DFT results

Compound  System  Theory  Remark  Ground-state q_Bader(N) [e]  N Bader charge (core-hole state, incl. hole charge) [e]
AlN(10-10), with one NH2 on each top Al and one H on each top N  surface N atom (bonded to 3 Al, and to Al of the adsorbate; 1.7 Å below the adsorbate-free surface's top heavy atom) beside the adsorbed product of the step N-AlMe2* + NH3 → N-AlMe(NH2)* + CH4 (earlier: AlMe3 monomer binds at N-H and loses Me as CH4), coverage 1.08 per nm²  r2SCAN on r2SCAN+rVV10 geometries  the product may have lower forms  -2.41  -1.77